Computed values

According to HSE, TiC (titanium carbide) (P63/mmc, hexagonal) (at 8 GPa) has a calculated band gap of 0.00 eV.

At the HSE level, NiSi (nickel monosilicide) (Pmmn, orthorhombic) (+1.2% shear strain between [100] and [001]) shows a calculated band gap of 0.00 eV. In experiments on unstrained NiSi (Pnma), the band gap is 0 eV (metallic, no gap).

According to BEEF-vdW, TaWV2C4 (C2/m, monoclinic) (on the lattice of ZrWV2C4) (remark: doubtful: the average over energy may be far from the value at the Fermi level itself, and can even change the other way) has a density of states within about 0.2 eV of the Fermi energy of 0.477 states/eV per atom.

According to r²SCAN, LiSc2Ni (P4/mmm, tetragonal) has an E_form of -0.19 eV/atom.

According to CHGNet 0.3.0 (machine-learned potential), BaTa4C6 (P4/mmm) (-1% uniaxial strain along [110]) has an average volume per atom of 15.2 A^3/atom.

At the HSE06+D3(BJ) level, C6H4ClNO2 (P1, triclinic) (at 2 GPa) shows a calculated Eg^dir of 4.318 eV.

According to PBEsol+DMFT, Nb2Co8NiTa (P3m1, trigonal) has a maximum long-time d-shell magnetic moment in the paramagnetic phase of 0.315 μB, a maximum equal-time d-shell moment of 1.746 μB and a quasiparticle mass enhancement of 1.478.

According to r²SCAN, Ni2Al3 (I4/mmm, tetragonal) (-1.2% uniaxial strain along [100]) has a lattice constant c of 14.19 Å, a theoretical density of 5.305 g/cm^3, a mean NN distance of 2.455 Å, a shortest Al–neighbor distance in the first coordination shell of 2.433 Å, a maximum distance from Al to its first-shell neighbors of 2.986 Å and a mean transverse strain ε_trans of 0.526 %. In the lab, unstrained Ni2Al3 (P-3m1) shows a density of 4.9 g/cm³.

At the r²SCAN+D3(BJ) level, NOF (nitrosyl fluoride) (P212121, orthorhombic) (remark: doubtful: it relaxed to a cell whose proportions differ from the given one's by over 8%) shows an arithmetic mean of the Voigt and Reuss shear moduli of 5.10 GPa, a polycrystalline Young's modulus (Hill) of 12.78 GPa and a Poisson's ratio (Voigt–Reuss–Hill average) of 0.254.

According to HSE12s, PbS2 (lead(IV) sulfide) (P63mc, hexagonal) has an average electron effective mass of 0.31 m₀.

According to PBEsol+DMFT, Co3Sn2Pd2Ni (P-4m2) has a maximum long-time d-shell magnetic moment in the paramagnetic phase of 1.290 μB, a maximum equal-time d-shell moment of 1.728 μB and a quasiparticle mass enhancement of 3.664.

According to DFT-LDA, Ni3Ag2In (C2, monoclinic) (at 20 GPa) has an average volume per atom of 12.4 A^3/atom.